At the DFT (PBEsol) level, FeCo2Ni2 (No. 12) shows a cell parameter a of 8.137 Å, a b-axis lattice constant of 2.460 Å, a c-axis length of 6.053 Å, a ρ of 9.153 g/cm3, an average distance from each atom to its closest neighbor of 2.449 Å and a lattice angle β of the conventional cell of 119.3 °.

At the r2SCAN meta-GGA level, WReO6 (No. 123) shows a N(E) within ~0.4 eV of EF of 0.162 states/eV per atom.